Simulation summary

compound; symmetry; experiment; theory; remark; formation energy [eV/atom]
BaCuGaH6; F-43m; -; PET-OMat-S (machine-learned potential); -; -0.08
wurtzite HgSe; -; HgSe (F-43m): formation enthalpy -0.224 eV/atom; SCAN; doubtful: it includes the strain energy of another functional's geometry; -0.21